First-principles data

TiO$_2$(001) (anatase, hydroxylated, terminal OH at 4.7 nm⁻²), C atom (in C11H24HfN3; bonded to H, 2 C and Hf; one of 5 alike) of reacted HfCp(NMe2)3 (turned into C11H24HfN3 (with H from the slab, on O)), θ = 0.78 nm⁻²
functional: r²SCAN ΔSCF on r²SCAN+rVV10 geometries
remark: not checked against measurements; the real surface's full reconstruction is left out; other products may be lower
ΔE$_B$(C 1s) vs. C bonded to H, 2 C and Hf in HfCp(NMe2)3(g): -0.17 eV
initial-state part of the C 1s shift (relative to C bonded to H, 2 C and Hf in gaseous HfCp(NMe2)3): 0.71 eV
final-state (screening) part of the C 1s shift (relative to C bonded to H, 2 C and Hf in gaseous HfCp(NMe2)3): -0.88 eV